r2SCAN gives tetragonal AuCa2Si3Zn4 [P-4m2, No. 115] a calculated band gap E_g of 0.0 eV.
r2SCAN predicts that tetragonal CuGaMg6 [I4/mmm, No. 139] has a ΔE_f of 0.0 eV atom⁻¹.
HSE06 predicts that monoclinic BiP2RbS6 [P2_1, No. 4] has a calculated band gap E_g of 3.2 eV.
r2SCAN predicts that Y3RhPtIn3Ge [P-6] has a wavelength of the dip in reflectivity of 420 nm and a reflectance at the dip of 44 %.
r²SCAN + SOC predicts that cubic Al4La17N33Si9 [F-43m, No. 216] has a magnitude of the valence-band spin splitting of 0.00 meV and a spin splitting Δ_CB of 0.00 meV.
r²SCAN+rVV10 predicts that triclinic C7H8ClNO6 [P-1, No. 2] has a principal EFG component V_zz at the N site of 2.26 ×10²¹ V/m², a N-site field-gradient asymmetry parameter of 0.23, a magnitude of e²qQ/h at the N site of 1.12 MHz, a highest N NQR frequency of 0.901 MHz, a principal EFG component V_zz at the Cl site of 0.34 ×10²¹ V/m² and a Cl-site field-gradient asymmetry parameter of 0.87.
r2SCAN gives Hf2RuRh [Fm-3m] an intensity reflection coefficient at 450 nm of 38 %, an intensity reflection coefficient at 550 nm of 40 %, an intensity reflection coefficient at 633 nm of 46 % and an intensity reflection coefficient at 650 nm of 47 %.
r2SCAN gives rhombohedral Ga4Ir2MgRu [R-3m, No. 166] an average net Bader charge per Mg atom of 1.64 e, an average net Bader charge per Ru atom of -0.47 e, an average net Bader charge per Ir atom of -1.54 e and an average net Bader charge per Ga atom of 0.48 e.
r2SCAN predicts that tetragonal Fe4NiRh3 [I4/mmm, No. 139] has an elastic constant C11 of 302 GPa, an elastic constant C12 of 127 GPa, an elastic constant C13 of 192 GPa, an elastic constant C33 of 224 GPa, an elastic constant C44 of 106 GPa and an elastic constant C66 of 83.4 GPa.
r²SCAN+rVV10 gives monoclinic Br5Cs6Hg [C2/m, No. 12] a nearest-neighbour bond length d(Cs–Br) of 3.54 Å and a nearest-neighbour bond length d(Cs–Hg) of 3.77 Å.
r2SCAN gives Ni4Cu [I4/m] a nickel site moment of 0.72 Bohr magnetons.
r2SCAN gives orthorhombic Al5Pt3Sr [Cmcm, No. 63] an abs. cross section per particle volume (small sphere in water, 400–700 nm) of 27 μm²/μm³ and an abs. cross section per particle volume (small sphere in water, 700–1350 nm) of 4.2 μm²/μm³.
r²SCAN+rVV10 predicts that hexagonal GaK6Na3Sb4 [P6_3/mmc, No. 194] has a calculated band gap E_g of 1.1 eV.
r2SCAN predicts that tetragonal AuZnZr2 [I4/mmm, No. 139] has a bulk modulus B_0 of 116 GPa.
r2SCAN gives orthorhombic MgSc2 [Cmcm, No. 63] a width of the hyperbolic frequency range of 0.00 eV and an average interband dielectric loss factor ε″ over the 800–2500 nm band of 32.
r²SCAN+U shifted to the HSE06 gap gives monoclinic Br8CeNa2Pu [P2/m, No. 10] a refractive index in the long-wavelength limit of 1.71, a high-frequency dielectric constant of 2.92, a refractive index n (λ = 589 nm) of 1.73, a long-wavelength birefringence of 0.066, a birefringence at 589 nm of 0.072 and an Abbe number (ν_d) of 40.